Simulation summary

At the AFQMC level, KAsS2 [P-3m1] shows a cohesive energy Ec of 3.033 eV per atom.
According to r2SCAN, W2ZrTiN4 [Amm2] (remark: doubtful) has an electron-phonon coupling strength λ of 0.107 and an electron mean free path λ (300 K) of 16.83 nm.
According to HSE06, SnAlZr6 [P4/mmm] (remark: doubtful: it includes the strain energy of another functional's geometry) has a formation energy from the elements of -0.3 eV per atom.
At the r2SCAN level, CdPt5 [C2/m] (remark: without LO-TO splitting) shows a highest-frequency Γ mode without LO–TO splitting of 198 cm^-1.
At the PBEsol level, SnInMn [I4mm] shows an electronic density of states near the Fermi level (within about 0.2 eV) of 0.664 states/eV per atom, a mean Fermi velocity ⟨vF⟩ of 5.080 10⁵ m/s, a spin polarization near the Fermi level of -26.83 % and a largest atomic spin magnetic moment of 3.457 μB.
At the r2SCAN level, AgBa2N [R3m] shows a calculated minimum direct energy gap of 0.914 eV.
According to PBEsol, Zr2CO [R-3m] (at 6 GPa) has a ρph(300 K) in the ab plane of 10.96 uOhm cm, a phonon-induced electrical resistivity in the c direction at 300 K of 27.71 uOhm cm, an electron-phonon coupling strength λ of 0.446 and an electron mean free path λ (300 K) of 8.323 nm.
At the LDA level, Zn2SrCs2S4 [C2/m] (remark: doubtful: it includes the strain energy of another functional's geometry) shows a formation energy from the elements of -1.4 eV per atom.